Task: estimate the r2SCAN ΔSCF on r2SCAN+rVV10 geometries result for a Cl atom (bonded to Mo, and to 2 W of the surface) of intact adsorbed MoO2Cl2 on pristine W(110) (adsorption density 0.88 nm⁻²) (remark: its lab check passed, but had no case like this; partly dissociated, with a bond stretched by over 18%; at best metastable, as a reacted form is lower).
Answer: Cl 2p3/2 core-electron binding energy (CEBE) from E<sub>F</sub> on a scale anchored to one measured line 199.05 eV

Task: estimate the r2SCAN-D4//ωB97X-D3(BJ) result for dissociative electron capture by TeI to give Te + I⁻ in the gas phase (remark: not checked against measurements).
Answer: thermodynamic threshold (T = 0 K) -1.11 eV

Task: estimate the PBEsol ΔSCF on r2SCAN geometries result for a substitutional S impurity at the O site next to a Si vacancy defect in low quartz (silica) (charge 0, atom: S with 2 O at 1.62 Å and 1 Si at 2.47 Å, part of the defect) (remark: such values missed their lab check, which had only other elements).
Answer: S 2p BE shift referenced to the sulfur-on-oxygen defect with charge 0 4.07 eV

Task: estimate the r2SCAN-D4//PBE0-D3(BJ) result for the gas-phase reaction HfCp2Br2 → HfCp2Br + Br (remark: not checked against measurements).
Answer: ΔH<sub>diss</sub>(298 K) of the bond 377.0 kJ/mol

Task: estimate the B2GP-PLYP-D3(BJ)//ωB97X-D3(BJ) result for gaseous SH(OMe) (name: hydrido(methoxo)sulfur) (remark: not checked against measurements).
Answer: VIE 9.50 eV, adiabatic IP 8.75 eV, EA_adiab 0.24 eV and vertical electron detachment energy of the anion 2.42 eV

Task: estimate the DFT-r2SCAN result for an H atom (of a hydroxyl; nearest O at 0.980 and 1.88 Å; its O has Ga at 2.06 Å (which has 5 O), In at 2.12 Å (5 O), Zn at 2.21 Å (4 O)) at interstitial H (charge -1; as a hydroxyl; nearest metals In at 2.5 Å, Zn at 2.6 Å, Ga at 2.6 Å, In at 2.6 Å and In at 3.0 Å) in amorphous phase of In-Ga-Zn-O with 2:1:1 cation stoichiometry (remark: such values missed their lab check, which had only other elements; a learned potential made the glass; it may ionize in a larger cell; metals trap two of the electrons, and in HSE06 such forms are almost never as stable as charge +1; includes a lasting rearrangement of the glass).
Answer: NQCC C_Q for ²H 0.250 MHz and quadrupolar asymmetry 0.01

Q: What does ωB97M-V//ωB97X-D3(BJ) give for cleavage of the BOCl–Cl bond in gas-phase BOCl<sub>2</sub> (remark: not checked against measurements)?
A: The bond dissociation energy (BDE) at 0 K is 1.11 eV.

Task: estimate the DFT-PBEsol result for the (40-45)[1-210] symmetric tilt grain boundary in hcp Ru (remark: the same calculation in r2SCAN missed its lab check).
Answer: σ<sub>GB</sub> (grain boundary energy) 1.884 J m-2

Task: estimate the PBE0-D3(BJ) result for gaseous [BHMe2]2.
Answer: dipole moment of the molecule, μ 0.00 D, E(HOMO) -8.48 eV, calculated HOMO-LUMO separation 8.19 eV, ZPVE 465.9 kJ/mol, standard molar entropy at 298 K 373 J/(mol K) and harmonic frequency of the strongest IR band 1705 1/cm

Task: estimate the rev-vdW-DF2 result for CH<sub>3</sub>CH<sub>2</sub>CH<sub>2</sub>C on (010)-oriented NiSi with a mixed Ni/Si terminating layer (crystal axes chosen so that b < a < c) (remark: this method missed its lab check).
Answer: formation energy relative to CH<sub>4</sub>(g) and H<sub>2</sub>(g) 2.51 eV

Task: estimate the transition-state theory on r2SCAN+rVV10 result for the reaction [C5H7O2]* + TiCl4 → Cl* + [C5H7O2]TiCl3 at a full inhibitor layer of acetylacetone (enol) (bound by Hacac + NH2* → C5H7O2* + NH3; 3.4 per nm²) on NH<sub>2</sub>/NH-terminated amorphous Si<sub>3</sub>N<sub>4</sub> (4.3 NH<sub>2</sub>/nm², 4.3 NH/nm²) (1.16 nm² supercell, gas pressure 10 Pa) (remark: not checked against measurements; a higher saddle may lie on the way; its edge-sharing tetrahedra may be unusually reactive; one patch of a glass that a learned potential made; the slab has a lower form; with estimated vibrations).
Answer: Arrhenius activation energy of the reaction from the adsorbed state at 250 °C 3.56 eV, lg(A/s⁻¹) for the forward reaction of the adsorbed reactant, T = 250 °C 13.1, log k (base 10, k in s⁻¹) for the surface reaction from the adsorbed state at 250 °C -21.2, log10 of the reverse rate constant in s⁻¹ at 250 °C -22.8 and lg of the reactive collision probability at the surface at 250 °C -29.0

Q: What does LAK on r2SCAN geometries give for an O atom (bonded to 2 Ga and 1 Zn; 3.93 Å from the defect) at interstitial H (charge -1; as a hydroxyl; nearest metals Ga at 2.4 Å, In at 2.6 Å, In at 2.8 Å, Ga at 2.8 Å and In at 2.8 Å) in amorphous InGaZnO4 of low density (5.53 g/cm³) (remark: such values missed their lab check; a learned potential made the glass; the structure isn't a minimum in HSE06; metals trap two of the electrons, and in HSE06 such forms are almost never as stable as charge +1; includes a lasting rearrangement of the glass)?
A: The ¹⁷O C_Q is 4.72 MHz.

Task: estimate the RPBE + dilute-defect thermodynamics result for an Al self-interstitial in copper dialuminide (space group I4/mcm) (with one copper atom dislodged from its original site) (remark: not checked against measurements).
Answer: E<sub>f</sub>,eff (low T, stoichiometric composition) 1.30 eV

Task: estimate the ωB97M-V/SMD//B3LYP-D4 result for the aqueous cleavage of the B-O bond of [B(OH)F2-OSiH3]⁻ (a cluster model of borosilicate glass) by acid hydrolysis with H3O⁺ (3 further explicit waters, etchant at 1 mol/L, dissociative path) (remark: this method missed its lab check; no saddle was found, so a constrained structure stands in for it).
Answer: relative free energy of TS2 at 25 °C (B-O bond formation, separated reactants taken as zero) 54.5 kJ/mol

Q: What does DD-PBE0 on HSE06 geometries give for substitutional N next to the O interstitial in c-silicon (charge 0, spin 1/2, about C1 symmetry, nucleus: Si with 4 Si at 2.35 to 2.36 Å, 5.81 Å from the atom with the most spin)?
A: The net unpaired spin inside the atomic Voronoi polyhedron is 0.018 electrons.

Q: What does DFT-r2SCAN give for the H interstitial in cubic gallium phosphide (charge -1, C3v symmetry, local vibrational mode: the 2nd highest of 2, a bend or wag of H across its bond to Ga, 2-fold degenerate)?
A: The harmonic wavenumber ν̃ is 818 1/cm, the harmonic wavenumber for a supercell of 64 lattice sites with single-k-point sampling is 848 1/cm and the harmonic frequency with the defect's H replaced by D is 589 1/cm.

Q: What does LAK on r2SCAN geometries give for a Ga atom (bonded to 4 O; 3.77 Å from the defect) at an O vacancy (charge +2; the missing O was bonded to 1 Ga and 3 Zn; nearest metals Zn at 2.0 Å, Zn at 2.3 Å, Zn at 2.5 Å, Ga at 3.2 Å and Ga at 3.2 Å) in amorphous Ga-Zn-O with Ga:Zn = 1:1 (remark: such values missed their lab check; a learned potential made the glass; includes a lasting rearrangement of the glass)?
A: The ⁷¹Ga quadrupole coupling constant (C_Q) is -25.4 MHz.

Q: What does scalar-relativistic ωB97M-V give for an isolated system of one neutral aluminum atom and one neutral cobalt atom (lowest electronic state found, relative to the separated-atom limit) (remark: not checked against measurements)?
A: The interaction energy ΔE<sub>int</sub> at 0.15 Å is 11782.7 eV, the interaction energy ΔE<sub>int</sub> at 0.2 Å is 6743.1 eV, the interaction energy ΔE<sub>int</sub> at 0.25 Å is 4306.8 eV, the interaction energy ΔE<sub>int</sub> at 0.3 Å is 2827.1 eV, the interaction energy ΔE<sub>int</sub> at 0.35 Å is 1902.7 eV and the interaction energy ΔE<sub>int</sub> at 0.4 Å is 1324.7 eV.

Q: What does HSE06 ΔSCF on r2SCAN+rVV10 geometries give for a C atom (bonded to 2 H, N and C, and to Hf of the surface) of intact adsorbed Hf(NEtMe)4 on clean monoclinic HfO<sub>2</sub>(-111) surface (adsorption density 0.76 nm⁻²) (remark: not checked against measurements)?
A: The C 1s binding energy shift relative to C bonded to 2 H, N and C in gas-phase Hf(NEtMe)4 is 0.10 eV.

Q: What does RPBE//rev-vdW-DF2 give for N<sub>2</sub>O* → NO* + N* on Ir(111) (remark: the reactant is unbound in this method, so this means little)?
A: The activation energy (E<sub>a</sub>) relative to the adsorbed reactant state is 0.33 eV.

Q: What does HSE06-D3(BJ)//r2SCAN+rVV10 give for the reaction Ni(C2H5)2* → Ni vacancy + Ni(C2H5)2(g) at a top Ni atom (originally bonded to 5 Cl) on (10-14) surface of NiCl<sub>2</sub> (1.44 nm^2 surface supercell) (remark: not checked against measurements; includes a rearrangement of the surface)?
A: The energy to desorb the etch product is 1.87 eV.

Q: What does a collision-limit estimate on ωB97M(2)//PBE0-D3(BJ) give for the gas-phase reaction CoCp(CO)(N2) → CoCp(CO) + N2 (remark: not checked against measurements; far from the other functionals; a ground state's spin is unsure)?
A: The common logarithm of an upper bound on the high-pressure-limit rate constant in s⁻¹ at 200 °C is -0.5, the common logarithm of an upper bound on the high-pressure-limit rate constant in s⁻¹ at 300 °C is 2.8 and the common logarithm of an upper bound on the high-pressure-limit rate constant in s⁻¹ at 400 °C is 5.0.

Task: estimate the DFT-r2SCAN result for an O atom (bonded to 2 In and 2 Zn at 1.98 to 2.23 Å) in amorphous In-Ga-Zn oxide (In:Ga:Zn = 4:2:3) (defect-free, quenched sample 5) (remark: such values missed their lab check; a learned potential made the glass; the sign means little, as η is near 1).
Answer: ¹⁷O C_Q 2.15 MHz and quadrupolar asymmetry 1

Task: estimate the r2SCAN+rVV10 result for cubic rocksalt (B1) GaN doped with germanium on 18.8% of the cation sites, charge-balanced by vacancies on 6.25% of the cation sites (relaxed lattice parameters and positions (zero stress), one Ga<sub>36</sub>Ge<sub>9</sub>N<sub>48</sub> SQS, no configurational averaging) (remark: this method missed its lab check).
Answer: energy relative to the wurtzite phase 679.2 meV per formula unit